Calculated properties

1. [Cd(C6H4N3)(H2O)5]+ in water, octahedral, singlet, ligand bound by 1 ring N; ligand, in any protonation state: benzotriazole: B3LYP-D4/C-PCM with no outer waters bond length d(Cd–N) to the ligand's ring donor atom 2.228 Å, shortest Cd–OH2 bond length 2.344 Å, max. cadmium–water bond length r(Cd–O_w) 2.430 Å